With GGA-PBE, we obtain for Ba₃O₅Zr (P4/mmm) a density ρ of 5.83 g/cm3, an energy above the lowest-energy combination of other phases of 13 meV/atom and a crystal binding energy relative to isolated atoms of 6.00 eV per atom.
With r2SCAN+rVV10, we obtain for Au₂BiPd₇ (C2/m) a density ρ of 13.96 g/cm3, a crystal binding energy relative to isolated atoms of 4.30 eV per atom and a Fermi-level density of states of 0.50 per eV per atom.
Calculations on dilithium tungstate (Li₂WO₄) (I-42d) with r²SCAN yield a density ρ of 4.95 g/cm3, an energy above the lowest-energy combination of other phases of 18 meV/atom and a crystal binding energy relative to isolated atoms of 5.62 eV per atom.
With r²SCAN, we obtain for ε-HfH2 (I4/mmm) a density ρ of 11.59 g/cm3, a crystal binding energy relative to isolated atoms of 4.21 eV per atom and a Fermi-level density of states of 0.16 per eV per atom. When it is measured, the density is 11.4 g/cm³ (tetragonal, 298 K).
Calculations on Rb2SiP2 (Ibam) with r2SCAN+rVV10 yield a density ρ of 2.97 g/cm3, an energy above the lowest-energy combination of other phases of -106 meV/atom and a crystal binding energy relative to isolated atoms of 3.32 eV per atom.
Calculations on ScReB4 (Cmmm) with r²SCAN yield a density ρ of 7.87 g/cm3, an energy above the lowest-energy combination of other phases of 83 meV/atom, a crystal binding energy relative to isolated atoms of 6.68 eV per atom and a Fermi-level density of states of 0.29 per eV per atom.
Calculations on actinium mononitride (AcN) (Fm-3m) with r2SCAN+rVV10 yield a density ρ of 9.54 g/cm3, an energy above the lowest-energy combination of other phases of -165 meV/atom and a crystal binding energy relative to isolated atoms of 5.67 eV per atom.
Calculations on InNiPr (C2/m) (spin-unpolarized) with r²SCAN yield a density ρ of 7.76 g/cm3 and a Fermi-level density of states of 0.531 per eV per atom.
Calculations on Ge₃LaNi (I4mm) with LDA yield a density ρ of 7.74 g/cm3 and a Fermi-level density of states of 0.23 per eV per atom.
With r²SCAN, we obtain for yttrium dioxycarbonate (Y₂O₂(CO₃)) (Cmcm) a density ρ of 4.62 g/cm3, an energy above the lowest-energy combination of other phases of 32 meV/atom and a crystal binding energy relative to isolated atoms of 6.82 eV per atom.
With r2SCAN+rVV10, we obtain for H₁₂Mg₆Mo (R-3) a density ρ of 2.46 g/cm3, an energy above the lowest-energy combination of other phases of 46 meV/atom and a crystal binding energy relative to isolated atoms of 2.58 eV per atom.
Calculations on cubic perovskite BRh₃Sc with r²SCAN yield a density ρ of 8.84 g/cm3, an energy above the lowest-energy combination of other phases of -30 meV/atom, a crystal binding energy relative to isolated atoms of 6.11 eV per atom and a Fermi-level density of states of 0.68 per eV per atom.